DFT results

## Zr2CrMn2Fe (No. 12)
DFT (PBEsol) results
remark: doubtful
volume: 14 Å³/atom

## Mo2SSe2Te (P3m1)
r2SCAN+rVV10 results
energy of formation: -0.5 eV/atom